DFT results

Crystal & System & Functional & Remark & Transition level above valence band of amorphous InGaZnO4 (0/-1) [eV] \\
\hline
substitutional C on an O site with added F near the amorphous SiO$_2$/amorphous InGaZnO$_4$ interface & z = 1.7 Å into amorphous InGaZnO$_4$, with z = 0 at interface 1 & TASK & one site in one model; a metastable level in HSE06; the glass itself may hold the carrier; the passivant doesn't stay bonded at the defect; includes a wider rearrangement of the stack; the same calculation in HSE06 missed its lab check & 1.98 \\